We ran DFT-HSE06 on B2 CoFe [Pm-3m] (-2% biaxial strain in the (111) plane) and found that its frequency of the lowest Γ-point optical mode (negative values denote imaginary frequencies) is 272.0 cm⁻¹.
When RaSr2Se3 [P-3m1] (biaxially strained by -1% in the (11-20) plane) is calculated with DFT-r2SCAN, the frequency of the lowest Γ-point optical mode (negative values denote imaginary frequencies) is 59.16 cm⁻¹, the average high-frequency dielectric constant is 4.739 and the polarization-averaged long-wavelength refractive index is 2.177.
We ran DFT-PBEsol on rubidium tetrafluoroaluminate [P4/mmm] and found that its frequency of the lowest Γ-point optical mode (negative values denote imaginary frequencies) is 72.92 cm⁻¹.
We ran DFT-r2SCAN on RuPSe [P2_1/c] and found that its frequency of the lowest Γ-point optical mode (negative values denote imaginary frequencies) is 137.5 cm⁻¹, its lattice thermal conductivity (κ_xx + κ_yy + κ_zz)/3 at 300 K is 27.61 W/(m·K) and its isotopically pure lattice thermal conductivity κ_pure at 300 K, averaged over x, y and z is 29.94 W/(m·K).
We ran DFT-PBEsol on Ba2MgS2Br2 [I4/mmm] (+2% biaxial strain in the (100) plane) and found that its frequency of the lowest Γ-point optical mode (negative values denote imaginary frequencies) is 41.76 cm⁻¹, its average high-frequency dielectric constant is 4.383 and its polarization-averaged long-wavelength refractive index is 2.094.
We ran EAM (force field) on Pd5Ag [P4/mmm] and found that its frequency of the lowest Γ-point optical mode (negative values denote imaginary frequencies) is 61.00 cm⁻¹.
When Ni2AlSi2 [P-3m1] is calculated with DFT-HSE06, the frequency of the lowest Γ-point optical mode (negative values denote imaginary frequencies) is 98.24 cm⁻¹.
We ran DFT-r2SCAN on Sr3GeO [Imma] and found that its frequency of the lowest Γ-point optical mode (negative values denote imaginary frequencies) is 11.42 cm⁻¹.
When LiYRhSb [F-43m] is calculated with DFT-PBEsol, the frequency of the lowest Γ-point optical mode (negative values denote imaginary frequencies) is 137.8 cm⁻¹, the lattice thermal conductivity (κ_xx + κ_yy + κ_zz)/3 at 300 K is 6.694 W/(m·K), the isotopically pure lattice thermal conductivity κ_pure at 300 K, averaged over x, y and z is 6.748 W/(m·K) and the birefringence Δn (n_e − n_o) is 0.000.
We ran DFT-PBEsol on Ba2LaNbO6 [C2/m] (+2% uniaxial strain along [100]) and found that its frequency of the lowest Γ-point optical mode (negative values denote imaginary frequencies) is 37.89 cm⁻¹.
When BaNa2La [P4/mmm] is calculated with PET-OMAD-S (machine-learned potential), the frequency of the lowest Γ-point optical mode (negative values denote imaginary frequencies) is 29.26 cm⁻¹.
When AuAg4 [I4/m] (under 10 GPa) is calculated with DFT-HSE06, the frequency of the lowest Γ-point optical mode (negative values denote imaginary frequencies) is 102.5 cm⁻¹.